Calculated properties

Task: estimate the LDA result for a neutral missing arsenic atom (site 5 of 6) in Ga$_3$Al$_5$As$_8$ [Pmm2] (64-atom cell, from the pure elements) (remark: doubtful: it includes the strain energy of another functional's geometry).
Answer: E$_{form}$ 3.79 eV